Calculated properties

orthorhombic W2Br3Cl3 (Amm2) by r2SCAN+U+rVV10 => mass per unit volume 5.36 g/cc, formation energy with respect to competing phases 25 meV/atom
orthorhombic Fe2NiSi6 (Cmmm) by r2SCAN => mass per unit volume 4.96 g/cc, formation energy with respect to competing phases 99 meV/atom, E_coh 4.87 eV/atom, DOS at EF 0.17 per eV per atom
NiFe2S4 (Imma) by r2SCAN => mass per unit volume 4.20 g/cc, formation energy with respect to competing phases -6 meV/atom, E_coh 4.22 eV/atom, DOS at EF 0.17 per eV per atom
TaNbTe (P4/nmm) by r2SCAN+rVV10 => mass per unit volume 10.29 g/cc, formation energy with respect to competing phases 75 meV/atom, E_coh 6.14 eV/atom, DOS at EF 0.76 per eV per atom